Formula & Symmetry & Case & Functional & Result \\
\hline
TiZr6Bi & #147 & - & HSE06 & N(E) within ~0.4 eV of EF 1.026 states/eV per atom \\
NiPdAuZn3 & I4/mmm & - & HSEsol & N(E) within ~0.4 eV of EF 0.244 states/eV per atom \\
TaMoNi12Ga2 & #139 & - & r²SCAN & N(E) within ~0.4 eV of EF 0.564 states/eV per atom \\
TaCr2Mo8 & #12 & - & LDA & N(E) within ~0.4 eV of EF 0.684 states/eV per atom \\
TaPt6Pb & #38 & - & BEEF-vdW & N(E) within ~0.4 eV of EF 0.528 states/eV per atom \\
CeCuHf2N4 & #63 & +2.4% (001) biaxial strain & r²SCAN & N(E) within ~0.4 eV of EF 0.354 states/eV per atom; spin polarization P close to the Fermi level 76.52 %; highest spin magnetic moment among all atomic sites 0.678 μ_B; strain energy per atom 20.23 meV per atom; mean biaxial stress (tension positive) 10.51 GPa \\
VSn4Te10 & #164 & [11-20] axis strained uniaxially by -3% & TASK & N(E) within ~0.4 eV of EF 0.554 states/eV per atom; spin polarization P close to the Fermi level 17.03 %; highest spin magnetic moment among all atomic sites 2.413 μ_B \\
La10Ag8ZnAu & #139 & - & HISS & N(E) within ~0.4 eV of EF 0.717 states/eV per atom \\